Computed values

optB88-vdW predicts that InMo in Pm$\bar{3}$m, cubic has a volume of 18.5 Å³/atom.